Calculated properties

According to r2SCAN+rVV10, initially clean Rh(111) after adsorption of 4.0 H atoms per nm² (in-plane supercell area: 0.75 nm2) (remark: from a provisional projection; r2SCAN+rVV10's magnetism here may be an artefact) has a mean H-Rh ICOHP (added H bonded to 3 Rh, in an fcc hollow) of -1.63 eV and a mean H-Rh bond order ICOBI (added H bonded to 3 Rh, in an fcc hollow) of 0.24.